Simulation summary

Formula	Symmetry	Case	Method	Remark	Relaxation energy (charge 0, from the geometry of charge -1) [eV]	Huang Rhys factor (charge 0, from the geometry of charge -1)	Effective phonon energy (charge 0, along the 0/-1 configuration coordinate) [meV]	Relaxation energy (charge -1, from the geometry of charge 0) [eV]	Huang Rhys factor (charge -1, from the geometry of charge 0)	Effective phonon energy (charge -1, along the 0/-1 configuration coordinate) [meV]
diamond cubic silicon	Fd-3m	Pd_Si, overall spin moment 0 μB when the defect charge is 0, 1 μB when it is -1	DD-r2SCAN	the spin is unsure; such values missed their lab check	0.14	8.3	17	0.14	11	13